monoclinic ZrO2 in P21/c, Hg on Zr's site, net spin 0 μB at charge 0 and 1 μB at charge -1, in a metastable form at charge 0 by DD-r2SCAN (remark: a lower electronic state was found; one charge is never the lowest (negative U); such values missed their lab check) → vertical luminescence energy for conduction-band electron capture, initial defect charge 0 3.60 eV
monoclinic hafnia, selenium at the oxygen position, oxygen site having 3 hafnium neighbours, mean distance 2.08 Å, excess of spin-up over spin-down worth 1 μB at charge +1 and 0 μB at charge 0 by HSE06 (remark: it has rearranged away from the named sites; one charge is never the lowest (negative U); such energies were too low in their lab check) → vertical luminescence energy for conduction-band electron capture, initial defect charge +1 2.49 eV, vertical excitation energy from the defect level to the CBM, initial charge state 0 4.75 eV
Si (silicon), zinc substitutional, N↑ − N↓ equivalent to 2 μB at q = 0 and 1 μB at q = -1 by HSE06 (remark: the spin is unsure; such energies were too low in their lab check) → vertical luminescence energy for conduction-band electron capture, initial defect charge 0 0.69 eV, vertical optical transition energy for hole ionization at q = 0 0.45 eV
beta-Ga2O3 in C2/m, vacancy of O next to a vacancy of O, on the O site with 3 Ga neighbours at a mean 1.91 Å and the O site with 3 Ga neighbours at a mean 1.87 Å, net spin 0 μB at charge +2 and 1 μB at charge +1 by HISS (remark: one charge is never the lowest (negative U); the host also self-traps holes; such values missed their lab check) → vertical photoluminescence energy for hole capture at charge +1 2.85 eV